Calculations on Ni_Y in cubic yttrium oxide in Ia-3 (charge -2, spin 1/2, on the Y site with 6 O at a mean 2.28 Å, about C1 symmetry, nucleus: Y with 6 O at 2.22 to 2.33 Å, 3.24 Å from the atom with the most spin) with HSE06 hybrid DFT (remark: hardly checked against measurements for such a metal; the isotropic part lacks core polarization) yield an A_iso(⁸⁹Y) of 3.33 MHz and a ⁸⁹Y uniaxial hyperfine constant (A∥ − a_iso)/2 of 0.17 MHz. With DD-PBE0 on HSE06 geometries, we obtain for the Y_Hf-W_Hf associate in HZO (HfZrO4) in Pc (polar orthorhombic phase, Hf and Zr in alternate (001) planes, charge -1, spin 1, about C1 symmetry, nucleus: Y with 7 O at 2.16 to 2.35 Å, part of the defect, 3.51 Å from the atom with the most spin) (remark: hardly checked against measurements for such a metal; the isotropic part lacks core polarization) an A_iso(⁸⁹Y) of -2.00 MHz and a ⁸⁹Y uniaxial hyperfine constant (A∥ − a_iso)/2 of -0.18 MHz. With PBEsol on HSE06 geometries, we obtain for the Y_Zr-Ge_Zr associate in monoclinic zirconia in P2_1/c (charge 0, spin 1/2, about C1 symmetry, nucleus: Y with 7 O at 2.16 to 2.59 Å, part of the defect, 4.55 Å from the atom with the most spin) (remark: a lower, rearranged state exists; the isotropic part lacks core polarization) an A_iso(⁸⁹Y) of -5.59 MHz and a ⁸⁹Y uniaxial hyperfine constant (A∥ − a_iso)/2 of -1.55 MHz. With HSE06 hybrid DFT, we obtain for the Y_Zr-P_Si associate in tetragonal zirconium silicate (ZrSiO4) in I4_1/amd (charge +1, spin 1/2, about Cs symmetry, nucleus: Y with 8 O at 2.20 to 2.50 Å, part of the defect, 2.5 Å from the atom with the most spin) (remark: the isotropic part lacks core polarization) an A_iso(⁸⁹Y) of 2.52 MHz and a ⁸⁹Y uniaxial hyperfine constant (A∥ − a_iso)/2 of 0.04 MHz. Calculations on the Zr_La-Y_La associate in hexagonal lanthanum oxide in P-3m1 (charge 0, spin 1/2, about Cs symmetry, nucleus: Y with 6 O at 2.25 to 2.41 Å, part of the defect, 3.95 Å from the atom with the most spin) with PBEsol on HSE06 geometries (remark: this charge is never the stable one; the isotropic part lacks core polarization) yield an A_iso(⁸⁹Y) of -6.76 MHz and a ⁸⁹Y uniaxial hyperfine constant (A∥ − a_iso)/2 of -0.23 MHz. Calculations on the Vac_O-Y_Al associate in α-alumina in R-3c (charge -1, spin 1/2, about C1 symmetry, nucleus: Y with 7 O at 2.12 to 2.99 Å, part of the defect and with the most spin) with HSE06 hybrid DFT (remark: hardly checked against measurements for such a metal; the orbital term is left out, and may be large; the isotropic part lacks core polarization) yield an A_iso(⁸⁹Y) of -9.34 MHz and a ⁸⁹Y uniaxial hyperfine constant (A∥ − a_iso)/2 of -8.48 MHz. Calculations on the Y_Al-Mg_Al associate in w-aluminum nitride (charge +1, spin 1, about C1 symmetry, nucleus: Y with 5 N at 2.14 to 2.83 Å, part of the defect, 2.19 Å from the atom with the most spin) with HSE06 hybrid DFT (remark: the isotropic part lacks core polarization) yield an A_iso(⁸⁹Y) of -11.0 MHz and a ⁸⁹Y uniaxial hyperfine constant (A∥ − a_iso)/2 of -7.24 MHz.